DFT results

1. diffusion of the interstitial H along the Σ5 (210)[001] symmetric tilt grain boundary in CsCl-type RuAl: RPBE (remark: not checked against measurements) defect formation energy at the boundary minus that of the same defect in bulk RuAl -0.40 eV